optB88-vdW//rev-vdW-DF2 gives the reaction HCOOH* → COOH* + H* on Rh(100) (remark: not checked against measurements) an energy change of the surface reaction, each species adsorbed on its own of -0.67 eV.
rev-vdW-DF2 gives the surface reaction H₂* + O* → OH* + H* on the Al/Ru-terminated RuAl(110) surface (remark: not checked against measurements) an energy change of the surface reaction, each species adsorbed on its own of 0.10 eV.
optB88-vdW//rev-vdW-DF2 predicts that surface I-transfer reaction between Al(CH₃CH(CH₂)CH₃)3* and CuI* yielding Al(CH₃CH(CH₂)CH₃)3I* and Cu* on Al/Cu-terminated η2-CuAl(001) (b < c < a) (remark: this method puts whole depositions too far uphill; a pose with a barely broken bond is lower) has an energy change of the surface reaction, each species adsorbed on its own of 0.54 eV.
rev-vdW-DF2 predicts that the reaction N2H4* → 2 NH2* on Ru(0001) precovered with 1.9 chd per nm² (1.59 nm² cell, chd: 1,3-cyclohexadiene) (remark: not checked against measurements) has an energy change of the surface reaction, each species adsorbed on its own of -1.93 eV.
optB88-vdW//rev-vdW-DF2 predicts that the bond scission of adsorbed CHC(O)CO that gives CHC(C)O* and O* on iridium (100) (remark: not checked against measurements) has an energy change of the surface reaction, each species adsorbed on its own of -0.06 eV.
r2SCAN+rVV10//rev-vdW-DF2 predicts that the reaction HfH(cyclo[CCHCHCHCH])(NH)Cl* → HfH(cyclo[CCHCHCHCH])Cl* + NH* on Hf/N-terminated HfN(100) (remark: this method puts whole depositions too far uphill) has an energy change of the surface reaction, each species adsorbed on its own of 1.31 eV.
PBE0-D3(BJ) on r2SCAN+rVV10 geometries predicts that the reaction B-N + HBr → B-Br + H-N of one molecule with one B-N bond in amorphous sp²-BN (one typical bond, r = 1.48 Å, θ(B–N–B) = 105°/108° to it, nearest neighbors of attacked B: 3 N, of leaving N: 3 B) (remark: the same calculation in r2SCAN+rVV10 missed its lab check on reaction energies; the glass is a bond-switching model) has an energy change on reaction, starting from the free gas and the gas-free glass (negative when favoured) of 2.26 eV.
r2SCAN+rVV10//rev-vdW-DF2 predicts that the reaction MoF₆* + SiI₃* → MoF₅* + SiFI₃* on the Si-terminated Mo₅Si₃(110) surface (remark: this method puts whole depositions too far uphill) has an energy change of the surface reaction, each species adsorbed on its own of -0.17 eV.